DFT results

When GaCuW2 (Pmmm, #47) is calculated with r²SCAN, the atomic volume is 14 Å³/atom.

When In4P2AsSb (P3m1) is calculated with r²SCAN, the atomic volume is 29 Å³/atom.

We ran r²SCAN on Mg2BaP2 (Fddd, #70) and found that its atomic volume is 25 Å³/atom.

We ran CHGNet 0.3.0 (machine-learned potential) on ZnFeLa2O6 (R-3, #148) (pressure: 20 GPa) and found that its atomic volume is 11 Å³/atom.

We ran optB86b-vdW on KRbZrClI3Br2 (P1) and found that its atomic volume is 36 Å³/atom.

When CuRh2Hf (P4/mmm, #123) is calculated with MACE-MPA-0 (machine-learned potential), the atomic volume is 15 Å³/atom.

When CaAg2Se2 (P-3m1) is calculated with HSEsol, the atomic volume is 22 Å³/atom.

We ran PET-MAD-S 1.6+D3(BJ) (machine-learned potential) on Zn3HgCd2S6 (P3m1, #156) and found that its atomic volume is 22 Å³/atom.

When Si3GeSn2 (I-4m2, #119) (+2% equibiaxial strain in (001)) is calculated with r²SCAN, the atomic volume is 26 Å³/atom.

We ran r2SCAN+SOC on NbTi3N4 (I4/mmm, #139) and found that its atomic volume is 10 Å³/atom.

When InCuSi2O6 (R32, #155) is calculated with SG4, the atomic volume is 9 Å³/atom.

When Ga5P4As (Imm2, #44) is calculated with PET-OMat-S+D3(BJ) (machine-learned potential), the atomic volume is 21 Å³/atom.